- interface between Rh and CdSe(000-1): r²SCAN specific interfacial energy 1.08 J/m2
- F-43m SiC(110) on I-42d CuBSe2(101): r2SCAN+rVV10 with HSE06 band edges valence band step from the substrate to the film -1.30 eV, conduction band step from the substrate to the film -1.42 eV
- Td-WTe2(001) deposited on hexagonal InN(0001)A: r2SCAN+rVV10 shortest interatomic distance across the interface 2.02 Å, interfacial dipole 0.26 eV
- crystalline TiAlC2/a-Al2O3, interfacial oxygen 4.5 nm⁻²: r2SCAN with HSE06 band edges (remark: a learned potential made the glass; doubtful) Schottky barrier height for holes 4.273 eV